Calculated properties

We ran rev-vdW-DF2 on adsorbed H$_{2}$O$_{2}$ on clean TiN(100) (molecular adsorption, coverage 0.86 nm⁻²) (remark: at best metastable, as a reacted form is lower in r2SCAN+rVV10) and found that its minimum O-Ti distance between adsorbate O and surface Ti is 2.27 Å.